DFT results

Calculations on MgV<sub>2</sub>S<sub>4</sub> (space group Fd-3m) (parallel spin alignment) with PBEsol yield a V/N of 19 A^3/atom.
With r²SCAN, we obtain for Fr3CuAg2P2 (space group C2/m) a V/N of 32 A^3/atom.
Calculations on SrAsP2 (space group P-1) with PET-OMAD-S (machine-learned potential) yield a B<sub>0</sub> of 46 GPa.
Calculations on Au<sub>8</sub>Al (space group C2/m) with TM yield a V/N of 17 A^3/atom.
With r²SCAN, we obtain for Ti5Mo3 (space group P4/mmm) (-1.5% uniaxial strain along [001]) a density of electronic states g(E) within roughly 0.2 eV on either side of the Fermi level of 1.488 states/eV per atom, a strain energy per atom of 0.962 meV atom⁻¹ and an applied uniaxial stress (σ > 0 for tension) of -1.515 GPa.
Calculations on Mg<sub>2</sub>HfPb (space group P4/mmm) ([100], [001] shear strain component = +4.5%) with PBEsol yield a density of electronic states g(E) within roughly 0.2 eV on either side of the Fermi level of 0.462 states/eV per atom, a mean carrier speed at the Fermi energy of 5.853 10⁵ m/s, a strain energy per atom of 6.704 meV atom⁻¹ and a τ<sub>shear</sub> of 2.211 GPa.
With vdW-DF3-opt2, we obtain for Rh<sub>2</sub>AgGe (space group Fm-3m) a formation energy per atom of -0.1 eV atom⁻¹.
With r²SCAN, we obtain for Hg<sub>2</sub>TlAlCl<sub>4</sub> (space group Cm) a V/N of 32 A^3/atom.
Calculations on TaMnAl<sub>2</sub> (space group P4/mmm) with RPA@PBEsol (remark: doubtful: it includes the strain energy of another functional's geometry) yield a formation energy per atom of -0.2 eV atom⁻¹.
With rVV10, we obtain for Ta<sub>2</sub>Re<sub>2</sub>S<sub>3</sub>Te<sub>5</sub> (space group P3m1) (remark: doubtful: a missing or small moment may come from starting with too little spin, or none) a magnetic moment per atom of 0.0 μ_B/atom.
With MACE-MPA-0 (machine-learned potential), we obtain for Hf7NbC2N2 (space group Pmm2) a formation energy per atom of -1.0 eV atom⁻¹.
Calculations on CsPbBr<sub>3</sub> (space group P4/mbm) (-3% strain applied along the [100] axis) with r2SCANh yield a theoretical bandgap energy of 2.7 eV.
With PET-OMAD-S (machine-learned potential), we obtain for In<sub>4</sub>B<sub>2</sub>P<sub>3</sub>As<sub>3</sub> (space group P3m1) a formation energy per atom of 0.1 eV atom⁻¹.
Calculations on SeO2 (space group P42/mbc) (-3.6% uniaxial strain along [100], other dimensions held) with GW (G0W0@r2SCAN) yield a theoretical bandgap energy of 5.3 eV.
Calculations on Ga<sub>3</sub>In<sub>3</sub>As<sub>4</sub>Sb<sub>2</sub> (space group P3m1) with SCAN+rVV10 yield a formation energy per atom of -0.2 eV atom⁻¹.
Calculations on Cd4ZnS4Te (space group Imm2) with PBEsol yield a formation energy per atom of -0.6 eV atom⁻¹.